Computed values

With harmonic transition-state theory on r²SCAN+rVV10//rev-vdW-DF2, we obtain for the surface reaction SiN(CH3)2* → N(CH3)2* + Si* on the Si-terminated NiSi2(111) surface (remark: the same calculation in rev-vdW-DF2 missed its lab check on barriers) a log10(k1/s⁻¹), forward step, T = 200 °C of 5.1, a log10(k1/s⁻¹), forward step, T = 300 °C of 6.6, a log10(k1/s⁻¹), forward step, T = 400 °C of 7.6 and a log₁₀(k_−1/s⁻¹), reverse step, per site with θ = 1 for each reacting adsorbate, T = 300 °C of 4.8.
With harmonic transition-state theory on r²SCAN+rVV10//rev-vdW-DF2, we obtain for the reaction Ir(CH2CHCH2)(CO)* → Ir(CO)* + CH2CHCH2* on Si-terminated IrSi(011) (axes b < a < c) (remark: the same calculation in rev-vdW-DF2 missed its lab check on barriers) a log10(k1/s⁻¹), forward step, T = 200 °C of 7.3, a log10(k1/s⁻¹), forward step, T = 300 °C of 8.3, a log10(k1/s⁻¹), forward step, T = 400 °C of 9.0 and a log₁₀(k_−1/s⁻¹), reverse step, per site with θ = 1 for each reacting adsorbate, T = 300 °C of 7.7.
Calculations on the NH* + O* -> OH* + N* step on the Ru(0001) slab with harmonic transition-state theory on r²SCAN+rVV10//rev-vdW-DF2 (remark: the same calculation in rev-vdW-DF2 missed its lab check on barriers) yield a log10 of the forward rate constant in s⁻¹ at 200 °C, per site at unit coverages of -4.9, a log10 of the forward rate constant in s⁻¹ at 300 °C, per site at unit coverages of -1.7, a log10 of the forward rate constant in s⁻¹ at 400 °C, per site at unit coverages of 0.5 and a log₁₀(k_−1/s⁻¹), reverse step, per site with θ = 1 for each reacting adsorbate, T = 300 °C of 2.5.
With harmonic transition-state theory on optB88-vdW//rev-vdW-DF2, we obtain for the elementary step SiI3N(C(CH3)(NCH(CH3)2))(CH(CH3)2)* → SiI2N(C(CH3)(NCH(CH3)2))(CH(CH3)2)* + I* over CoSi2(111) with Si termination (remark: the same calculation in rev-vdW-DF2 missed its lab check on barriers; a lower, chelated state may have been missed) a log10(k1/s⁻¹), forward step, T = 200 °C of 9.3, a log10(k1/s⁻¹), forward step, T = 300 °C of 10.0 and a log10(k1/s⁻¹), forward step, T = 400 °C of 10.4.
Calculations on the reaction RhO(cod)* → Rh(cod)* + O* on Rh(211) (cod: 1,5-cyclooctadiene) with harmonic transition-state theory on rev-vdW-DF2 (remark: this method missed its lab check on barriers) yield a log10(k1/s⁻¹), forward step, T = 200 °C of 10.3, a log10(k1/s⁻¹), forward step, T = 300 °C of 10.8, a log10(k1/s⁻¹), forward step, T = 400 °C of 11.1 and a log₁₀(k_−1/s⁻¹), reverse step, per site with θ = 1 for each reacting adsorbate, T = 300 °C of 6.5.
Calculations on hydrogen transfer from adsorbed CHNH to the Si-terminated HfSi(210) surface (b < c < a setting) to form adsorbed CNH with harmonic transition-state theory on RPBE//rev-vdW-DF2 yield a log10(k1/s⁻¹), forward step, T = 200 °C of 6.2, a log10(k1/s⁻¹), forward step, T = 300 °C of 7.5, a log10(k1/s⁻¹), forward step, T = 400 °C of 8.5 and a log₁₀(k_−1/s⁻¹), reverse step, per site with θ = 1 for each reacting adsorbate, T = 300 °C of 11.1.
With harmonic transition-state theory on r²SCAN+rVV10//rev-vdW-DF2, we obtain for chlorine transfer from adsorbed Al(N(CH3)2)Cl to the Al-terminated Al3Ti(110) surface leaving adsorbed Al(N(CH3)2) (remark: the same calculation in rev-vdW-DF2 missed its lab check on barriers) a log10(k1/s⁻¹), forward step, T = 200 °C of 2.4, a log10(k1/s⁻¹), forward step, T = 300 °C of 4.2, a log10(k1/s⁻¹), forward step, T = 400 °C of 5.4 and a log₁₀(k_−1/s⁻¹), reverse step, per site with θ = 1 for each reacting adsorbate, T = 300 °C of 12.6.
Calculations on Ta(NH)Cl4(ads) → TaCl4(ads) + NH(ads) on ε-TaN(10-11) (N termination) with harmonic transition-state theory on optB88-vdW//rev-vdW-DF2 (remark: the same calculation in rev-vdW-DF2 missed its lab check on barriers; a bond is so stretched that an adsorbate may be little more than its pieces; the barrier may be far too high, as the path may not begin at the reactant's lowest pose) yield a log10(k1/s⁻¹), forward step, T = 200 °C of -2.9, a log10(k1/s⁻¹), forward step, T = 300 °C of -0.2 and a log10(k1/s⁻¹), forward step, T = 400 °C of 1.6.